{"formula": "free-standing rutile (P42/mnm) TiO2(100) slab with 6 cation layers", "case": "2×2 cell, with 3 × (O replaced by 2 F) on each face per 54 Å² cell", "xc": "r²SCAN+rVV10", "remark": "not checked against measurements", "diagonal component of the surface stress tensor along the 5.90 Å cell edge (tension positive) [N/m]": 0.31, "surface stress f⊥ (perpendicular to the 5.90 Å cell edge, positive for tension) [N/m]": 0.10, "absolute value of the shear surface stress τxy with x parallel to the 5.90 Å lattice vector [N/m]": 0.18}